Calculated properties

Calculations on Pb₅GeSe₆ in #189 with PBEsol (remark: doubtful: the cell and its end members may not have kept one structure) yield a ΔE_mix vs. P63/mmc PbSe and P63/mmc GeSe of 14.12 meV/atom.